Computed values

Pb3Ru4O13 in #51 was studied in HSE06, where its computed smallest direct band-gap energy E_g,dir equals 0.05 eV.

Within HSE06, AgCuMgSiTe4 in #82 is found to have a computed smallest direct band-gap energy E_g,dir of 1.51 eV.

Sr2BiI in #166 was studied in HSE06, where its computed smallest direct band-gap energy E_g,dir equals 1.58 eV and its computed E_g (with SOC) equals 1.03 eV.

AgSO4 in #62 was studied in HSE06, where its computed smallest direct band-gap energy E_g,dir equals 1.80 eV.

ZnSe2 in #84 was studied in HSE06, where its computed smallest direct band-gap energy E_g,dir equals 2.31 eV.

La2BiInO7 in #91 was studied in HSE06, where its computed smallest direct band-gap energy E_g,dir equals 1.84 eV and its computed E_g (with SOC) equals 1.88 eV.

Within HSE06, Zn2Sn2SbP3 in #5 is found to have a computed smallest direct band-gap energy E_g,dir of 1.06 eV and a computed E_g (with SOC) of 0.99 eV.

Within HSE06, Sn3Br4F8 in P21/c is found to have a computed smallest direct band-gap energy E_g,dir of 2.84 eV and a computed E_g (with SOC) of 2.74 eV.